DFT results

Within HSE06, C18H12CuN6S4 (space group P-1, no. 2) is found to have a calculated lowest direct bandgap of 2.05 eV.

Within HSE06, Ac4O2Se3F2 (space group P-3m1) is found to have a calculated lowest direct bandgap of 3.33 eV, a calculated band gap in the presence of spin-orbit coupling of 3.09 eV and a calculated smallest same-k valence-to-conduction gap with SOC of 3.14 eV.

Within HSE06, Zr3Pt3Sb4 (space group I-43d, no. 220) is found to have a calculated lowest direct bandgap of 1.37 eV, a calculated band gap in the presence of spin-orbit coupling of 1.04 eV and a calculated smallest same-k valence-to-conduction gap with SOC of 1.25 eV.

C7H9N3S (space group P2_1/c, no. 14) was studied in HSE06, where its calculated lowest direct bandgap equals 4.40 eV and its calculated band gap in the presence of spin-orbit coupling equals 4.34 eV.

RaTcO3 (space group P6_3/mmc, no. 194) was studied in HSE06, where its calculated lowest direct bandgap equals 3.16 eV.

Cs2SrUSe4 (space group P2/m, no. 10) was studied in HSE06, where its calculated lowest direct bandgap equals 2.61 eV.

Within HSE06, C24H24N2O2 (space group P-1, no. 2) is found to have a calculated lowest direct bandgap of 4.33 eV and a calculated band gap in the presence of spin-orbit coupling of 4.28 eV.

Within HSE06, TlMoF4 (space group C2/c, no. 15) is found to have a calculated lowest direct bandgap of 3.77 eV.

Pt2BrCl (space group R3m) was studied in HSE06, where its calculated lowest direct bandgap equals 1.66 eV, its calculated band gap in the presence of spin-orbit coupling equals 1.52 eV and its calculated smallest same-k valence-to-conduction gap with SOC equals 1.68 eV.

ordered BeTe0.6Se0.4 (space group I-4m2, no. 119) was studied in GW (G0W0@r2SCAN), where its calculated lowest direct bandgap equals 3.33 eV, its QP weight at the VBM equals 0.81, its spectral weight of the quasiparticle peak at the CBM equals 0.82, its calculated band gap in the presence of spin-orbit coupling equals 3.02 eV and its calculated smallest same-k valence-to-conduction gap with SOC equals 3.06 eV.

AlSbSe3 (space group Cmc2_1, no. 36) was studied in HSE06, where its calculated lowest direct bandgap equals 2.15 eV, its calculated band gap in the presence of spin-orbit coupling equals 1.86 eV and its calculated smallest same-k valence-to-conduction gap with SOC equals 2.04 eV.

Within r2SCAN+U, Cr(SeO3)F (space group P-1) is found to have a calculated lowest direct bandgap of 2.86 eV.